Calculated properties

r2SCAN predicts that an In atom (bonded to 5 O; to 6 O without the defect; 2.81 Å from the defect) at an O vacancy holding one H (charge +1; as H on metal; the missing O was bonded to 3 In and 1 Zn; nearest metals Zn at 2.0 Å, In at 2.1 Å, In at 2.2 Å, In at 2.8 Å and In at 3.5 Å) in amorphous In-Zn oxide (In:Zn = 2:1) (remark: not checked against measurements; a learned potential made the glass; without the cell's charged background, about 0.2 eV higher per unit of positive charge; with the core hole its sign may differ) has an initial-state In 1s core-level binding energy shift relative to the In average in the defect-free film of 0.14 eV and an initial-state indium 1s core-electron binding energy minus that of the same atom without the defect of 0.05 eV.
r2SCAN predicts that an In atom (neighbours O at 2.07, 2.14, 2.15, 2.19 and 2.34 Å; nearest metal In at 3.29 Å; 2.66 Å from the defect) at an O vacancy (charge +2; the missing O was bonded to 4 In; nearest metals In at 2.2 Å, In at 2.6 Å, In at 2.7 Å, In at 3.1 Å and In at 3.6 Å) in amorphous In-Ga-Zn oxide (In:Ga:Zn = 3:1:1) (remark: not checked against measurements; a learned potential made the glass; without the cell's charged background, about 0.2 eV higher per unit of positive charge; with the core hole its sign may differ) has an initial-state In 1s core-level binding energy shift relative to the In average in the defect-free film of 0.51 eV and an initial-state indium 1s core-electron binding energy minus that of the same atom without the defect of 0.57 eV.
r2SCAN predicts that an In atom (with a share of the trapped electrons; neighbours O at 2.09, 2.12, 2.25 and 2.30 Å; nearest metal In at 2.82 Å; 2.74 Å from the defect) at interstitial H (charge -1; as a hydroxyl; nearest metals Ga at 2.5 Å, Ga at 2.6 Å, In at 2.7 Å, In at 3.2 Å and Ga at 3.2 Å) in amorphous In-Ga-O with In:Ga = 1:2 (remark: not checked against measurements; a learned potential made the glass; metals trap two of the electrons, and in HSE06 such forms are almost never as stable as charge +1; without the cell's charged background, about 0.2 eV higher per unit of positive charge; with the core hole its sign may differ) has an initial-state In 1s core-level binding energy shift relative to the In average in the defect-free film of 0.07 eV and an initial-state indium 1s core-electron binding energy minus that of the same atom without the defect of -0.20 eV.
r2SCAN gives an In atom (bonded to 5 O and 1 H; to 6 O without the defect; 1.90 Å from the defect) at an O vacancy holding one H (charge +1; as H on metal; the missing O was bonded to 2 In and 1 Zn; nearest metals Zn at 1.9 Å, In at 2.2 Å, In at 2.6 Å, Zn at 2.7 Å and In at 3.3 Å) in amorphous In-Zn oxide (In:Zn = 5:1) (remark: not checked against measurements; a learned potential made the glass; includes a lasting rearrangement of the glass; without the cell's charged background, about 0.2 eV higher per unit of positive charge; with the core hole its sign may differ) an initial-state In 1s core-level binding energy shift relative to the In average in the defect-free film of 0.08 eV and an initial-state indium 1s core-electron binding energy minus that of the same atom without the defect of 0.01 eV.
r2SCAN gives an In atom (neighbours O at 2.13, 2.14, 2.16, 2.19, 2.19 and 2.62 Å; nearest metal Ga at 3.04 Å; 1.94 Å from the defect) at an O vacancy (charge +2; the missing O was bonded to 1 In and 2 Ga; nearest metals In at 1.9 Å, Ga at 2.5 Å, Ga at 2.6 Å, Ga at 3.0 Å and Ga at 3.3 Å) in a-In–Ga–Zn–O with cation ratio In:Ga:Zn = 2:3:1 (remark: not checked against measurements; a learned potential made the glass; without the cell's charged background, about 0.2 eV higher per unit of positive charge; with the core hole its sign may differ) an initial-state In 1s core-level binding energy shift relative to the In average in the defect-free film of 0.52 eV and an initial-state indium 1s core-electron binding energy minus that of the same atom without the defect of 0.34 eV.
r2SCAN predicts that an In atom (bonded to 5 O; 3.86 Å from the defect) at an O vacancy (charge 0; the missing O was bonded to 2 In and 1 Ga; nearest metals In at 1.9 Å, In at 2.1 Å, Ga at 2.2 Å, In at 3.6 Å and In at 3.6 Å) in amorphous In-Ga oxide (In:Ga = 2:1) (remark: not checked against measurements; a learned potential made the glass; it may ionize in a larger cell; with the core hole its sign may differ) has an initial-state In 1s core-level binding energy shift relative to the In average in the defect-free film of -0.38 eV and an initial-state indium 1s core-electron binding energy minus that of the same atom without the defect of -0.01 eV.
r2SCAN predicts that an In atom (bonded to 5 O; to 6 O without the defect; 2.80 Å from the defect) at interstitial H (charge +1; as a hydroxyl; nearest metals Zn at 2.5 Å, In at 2.8 Å, In at 2.9 Å, In at 2.9 Å and In at 3.0 Å) in a-In–Ga–Zn–O with cation ratio In:Ga:Zn = 10:1:1 (remark: not checked against measurements; a learned potential made the glass; without the cell's charged background, about 0.2 eV higher per unit of positive charge; with the core hole its sign may differ) has an initial-state In 1s core-level binding energy shift relative to the In average in the defect-free film of 0.12 eV and an initial-state indium 1s core-electron binding energy minus that of the same atom without the defect of 0.17 eV.
r2SCAN gives an In atom (with a share of the trapped electrons; neighbours O at 2.10, 2.15, 2.20 and 2.30 Å; nearest metal In at 2.84 Å; 2.21 Å from the defect) at an O vacancy holding one H (charge -1; as H on metal; the missing O was bonded to 1 In, 1 Ga and 1 Zn; nearest metals Zn at 1.9 Å, Ga at 1.9 Å, In at 2.2 Å, Ga at 3.2 Å and In at 3.7 Å) in a-In–Ga–Zn–O with cation ratio In:Ga:Zn = 3:2:1 (remark: not checked against measurements; a learned potential made the glass; metals trap two of the electrons, and in HSE06 such forms are almost never as stable as charge +1; without the cell's charged background, about 0.2 eV higher per unit of positive charge; with the core hole its sign may differ) an initial-state In 1s core-level binding energy shift relative to the In average in the defect-free film of 0.16 eV and an initial-state indium 1s core-electron binding energy minus that of the same atom without the defect of 0.32 eV.
r2SCAN predicts that an In atom (bonded to 5 O; to 4 O without the defect; 1.95 Å from the defect) at an O vacancy (charge +2; the missing O was bonded to 2 In and 1 Zn; nearest metals Zn at 1.9 Å, In at 1.9 Å, In at 2.3 Å, In at 3.1 Å and In at 3.2 Å) in a-In–Ga–Zn–O with cation ratio In:Ga:Zn = 4:1:1 (remark: not checked against measurements; a learned potential made the glass; without the cell's charged background, about 0.2 eV higher per unit of positive charge; with the core hole its sign may differ) has an initial-state In 1s core-level binding energy shift relative to the In average in the defect-free film of 0.05 eV and an initial-state indium 1s core-electron binding energy minus that of the same atom without the defect of -0.28 eV.